First-principles data

- Nb4GeC2Sb (P-6m2): r²SCAN+SOC electronic density of states near the Fermi level (within about 0.4 eV) 0.434 states/eV per atom
- Ni2PdPt3Fe6 (P4/mmm), Cr atom occupying a Fe lattice site (site 1 of 3), x_Cr = 8.33%: r2SCAN electronic density of states near the Fermi level (within about 0.4 eV) 0.709 states/eV per atom, spin polarization near the Fermi level -43.25 %, cell spin magnetic moment 42.97 μB, maximum atom-resolved spin moment 3.282 μB
- ZrHf2Al4C6 (R3m), Sn atom occupying an Al lattice site (site 3 of 4), 1 out of 16: rev-vdW-DF2 electronic density of states near the Fermi level (within about 0.4 eV) 0.123 states/eV per atom
- WSi4C5 (R3m): PBEsol electronic density of states near the Fermi level (within about 0.4 eV) 0.214 states/eV per atom
- TiCoNi2Si2 (P21/m), neutral Ni vacancy (4-fold site), 24-atom cell: r²SCAN-L electronic density of states near the Fermi level (within about 0.4 eV) 0.695 states/eV per atom
- Pd13Fe3 (Amm2), neutral vacant Pd site (site 4 of 7), 32-atom simulation cell: r2SCAN electronic density of states near the Fermi level (within about 0.4 eV) 0.730 states/eV per atom, spin polarization near the Fermi level -48.19 %, cell spin magnetic moment 28.61 μB, maximum atom-resolved spin moment 3.604 μB
- Rh8Y3Mg (Cm), neutral vacant Rh site (site 1 of 4), 36-atom simulation cell: N12 electronic density of states near the Fermi level (within about 0.4 eV) 0.817 states/eV per atom
- Nb2CrMn (P4/mmm), neutral Mn vacancy, 32-atom cell: LDA electronic density of states near the Fermi level (within about 0.4 eV) 0.854 states/eV per atom
- TaSiC2 (Cm), Ga atom occupying a Si lattice site (site 1 of 2), 1 out of 12: OFR2 electronic density of states near the Fermi level (within about 0.4 eV) 0.303 states/eV per atom
- AlGa2LaMg (I-4m2), neutral vacant Mg site, 25-atom simulation cell: r²SCAN+D4+SOC electronic density of states near the Fermi level (within about 0.4 eV) 0.369 states/eV per atom
- AgSi2Bi3 (Cc): PBEsol electronic density of states near the Fermi level (within about 0.4 eV) 0.210 states/eV per atom
- TiW2Si2C5 (P3m1), Ga atom occupying a Si lattice site (site 2 of 2), 1 out of 8: HSE06 electronic density of states near the Fermi level (within about 0.4 eV) 0.261 states/eV per atom
- NiCo2FeSe6 (R3), Mn atom occupying a Co lattice site (site 2 of 2), 1 out of 6: PBEsol electronic density of states near the Fermi level (within about 0.4 eV) 0.747 states/eV per atom, spin polarization near the Fermi level -2.45 %, cell spin magnetic moment 3.308 μB, maximum atom-resolved spin moment 2.369 μB
- Cu7Pt5 (C2/m): PBEsol electronic density of states near the Fermi level (within about 0.4 eV) 0.688 states/eV per atom, Voigt–Reuss–Hill shear modulus 64.13 GPa, polycrystalline Young's modulus (Hill) 174.9 GPa, Poisson's ratio (Voigt–Reuss–Hill average) 0.364, polycrystalline P-wave velocity 4.459 km s⁻¹, transverse elastic wave velocity in the polycrystal 2.063 km s⁻¹
- Sc10In3Sb3 (P-62m), Ti substituting for Sc (next to 3 In, 3 Sb and 2 Sc), 1 in 20: PBEsol electronic density of states near the Fermi level (within about 0.4 eV) 0.875 states/eV per atom, spin polarization near the Fermi level 1.04 %, cell spin magnetic moment 0.746 μB, maximum atom-resolved spin moment 0.529 μB
- Ni5PdFe6 (Cmmm): r2SCAN electronic density of states near the Fermi level (within about 0.4 eV) 0.624 states/eV per atom, spin polarization near the Fermi level -54.75 %, maximum atom-resolved spin moment 3.043 μB
- kotulskite (PdTe) (P63/mmc), Cl substituting for Te, 1 in 24: MS0 (remark: doubtful) electronic density of states near the Fermi level (within about 0.4 eV) 0.429 states/eV per atom
- Sn2Cu9Mg (R-3m), Zn atom occupying a Cu lattice site (site 1 of 3), x_Zn = 11.1%: r2SCAN electronic density of states near the Fermi level (within about 0.4 eV) 0.296 states/eV per atom
- In7N3P3As (Cm): r2SCAN electronic density of states near the Fermi level (within about 0.4 eV) 0.038 states/eV per atom
- In9Y2Ca (P4/mmm), Mg atom occupying an In lattice site (site 1 of 4), 1 out of 18: r²SCAN+SOC electronic density of states near the Fermi level (within about 0.4 eV) 0.401 states/eV per atom
- ScZrN (P3m1): rVV10 electronic density of states near the Fermi level (within about 0.4 eV) 0.785 states/eV per atom
- Sc5SbBi4 (Immm), neutral vacant Sc site (site 2 of 3), 30-atom simulation cell: r2SCAN electronic density of states near the Fermi level (within about 0.4 eV) 0.314 states/eV per atom
- β-ZrSi (Cmcm), Mn substituting for Zr, 1 in 12: PBEsol electronic density of states near the Fermi level (within about 0.4 eV) 0.372 states/eV per atom, spin polarization near the Fermi level 0.78 %, cell spin magnetic moment 3.017 μB, maximum atom-resolved spin moment 3.016 μB
- Cu2Pt3La (P6/mmm): HSE06 electronic density of states near the Fermi level (within about 0.4 eV) 0.366 states/eV per atom
- Al8Zr3Y (R3m): r2SCAN electronic density of states near the Fermi level (within about 0.4 eV) 0.367 states/eV per atom
- Ti5TaC4Si2 (P-3m1), neutral vacant Ti site (site 3 of 3), 48-atom simulation cell: HSE06 electronic density of states near the Fermi level (within about 0.4 eV) 0.280 states/eV per atom
- VTi3Zr2C6 (P4/mmm), Ta atom occupying a Ti lattice site (site 2 of 2), 1 out of 12: r²SCAN+SOC electronic density of states near the Fermi level (within about 0.4 eV) 0.269 states/eV per atom
- HfAs (R3m), neutral C in an interstitial position, 28-atom simulation cell: v2-sregTM electronic density of states near the Fermi level (within about 0.4 eV) 0.297 states/eV per atom
- Al3CuNiPdZr3 (P-6), neutral Ni on the Zr site, 27-atom simulation cell: LDA electronic density of states near the Fermi level (within about 0.4 eV) 0.673 states/eV per atom
- Zn3PdY3Si2 (P31m), neutral Zn on the Si site, 27-atom simulation cell: r²SCAN+D3(BJ) electronic density of states near the Fermi level (within about 0.4 eV) 0.431 states/eV per atom
- PdPtTiMg (F-43m), neutral Pt on the Pd site, 32-atom simulation cell: TM electronic density of states near the Fermi level (within about 0.4 eV) 0.753 states/eV per atom
- Sn2IrRhBa (P4/nmm), Ag atom occupying a Rh lattice site, x_Ag = 25%: WC electronic density of states near the Fermi level (within about 0.4 eV) 0.686 states/eV per atom